First-principles data

Calculations on LiVN$_{2}$ (lithium vanadium nitride) (I$\bar{4}$2d, #122) with PET-MAD-S 1.6 (machine-learned potential) yield a Hill-averaged shear modulus G$_{H}$ of 45.24 GPa, a Young's modulus (Voigt–Reuss–Hill average) of 116.2 GPa, a c$_{11}$ of 132.6 GPa, a c$_{12}$ of 50.33 GPa, a c$_{13}$ of 76.87 GPa and a c$_{33}$ of 146.9 GPa.

Calculations on TiMoReS$_{6}$ (titanium molybdenum rhenium sulfide) (Cm, #8) (pressurized to 4.5 GPa) with r2SCAN+rVV10 yield a D(E) averaged from about 0.2 eV below to about 0.2 eV above E$_{F}$ of 0.176 states/eV per atom.

With DFT (r2SCAN), we obtain for AgScMnCl$_{6}$ (silver scandium manganese chloride) (P312, #149) (remark: doubtful) a m$_{e}$* of 1.70 mₑ.

Calculations on MgZn$_{5}$CdTe$_{7}$ (magnesium zinc cadmium telluride) (Cm, #8) with hybrid DFT (HSE06) yield a computed smallest direct gap of 2.147 eV.

Calculations on HfTaV$_{2}$Ge$_{2}$ (hafnium tantalum vanadium germanide) (P4mm, #99) with DFT (PBEsol) yield a volume per atom of 15.4 A^3/atom.

Calculations on GaAlB$_{2}$N$_{4}$ (Cm, #8) (ε$_{biax}$ = -2.4% in the (100) plane, all other strains zero) with LAK yield a computed smallest direct gap of 5.059 eV.

With DFT (PBEsol), we obtain for the V-Ni-Cu compound V$_{2}$NiCu (P4/mmm, #123) a formation energy per atom of -0.05 eV/atom.

Calculations on RbNa$_{2}$As (rubidium sodium arsenide) (R$\bar{3}$m, #166) with DFT (PBEsol) yield a B$_{0}$ of 13 GPa.

In experiments on Mn3Ga (cubic D0_3, Fm-3m), the saturation moment per atom is 0.133 μB (film, 300 K, on V-buffered MgO, possible atomic disorder). With r2SCAN+rVV10, we obtain for D03 Mn3Ga (Fm-3m) (remark: not the ground state) a magnetic moment of 2.49 μ_B/atom.

With hybrid DFT (HSE06), we obtain for In$_{2}$Al$_{2}$AsSb$_{3}$ (P$\bar{4}$m2, #115) (lattice parameters set to In$_{2}$Al$_{2}$PSb$_{3}$ values) a computed band gap of 1.10 eV.

Calculations on In$_{2}$GaP$_{2}$As (Cm, #8) with DFT (r2SCAN) yield a volumetric mass density of 4.900 g/cm3, an avg. NN distance r$_{NN}$ of 2.450 Å, a length of lattice vector a of 13.65 Å, a b of 4.100 Å, a c-axis lattice parameter of 5.837 Å and a conventional unit-cell parameter β of 115.2 degrees.

Calculations on Mn2CoAl (F-43m) (+1.5% shear strain between [110] and [001]) with DFT (r2SCAN) yield an avg. NN distance r$_{NN}$ of 2.535 Å, a minimum first-shell coordination distance d$_{min}$ of Co of 2.531 Å and a largest Co–ligand distance in the first coordination shell of 2.584 Å.

Calculations on CaZn$_{3}$O$_{4}$ (calcium zinc oxide) (Pm$\bar{3}$m, #221) with AM05 (remark: doubtful: the cell and its end members may not have kept one structure) yield an energy of mixing ΔE$_{mix}$ (reference states: CaO and ZnO, both in space group Fm$\bar{3}$m) of 93.10 meV per atom.

With hybrid DFT (HSE06), we obtain for MgZnTl$_{2}$F$_{6}$ (magnesium zinc thallium fluoride) (Fm$\bar{3}$m, #225) a computed band gap of 5.14 eV.

With DFT (PBEsol), we obtain for the Pt-In-Sn compound Pt$_{4}$InSn$_{7}$ (P$\bar{4}$3m, #215) a Debye temperature (elastic) of 215.0 K.

Calculations on Zn$_{4}$STe$_{3}$ (Amm2, #38) with DFT (r2SCAN) (remark: without LO-TO splitting) yield a highest optical phonon frequency at Γ of 263 cm-1.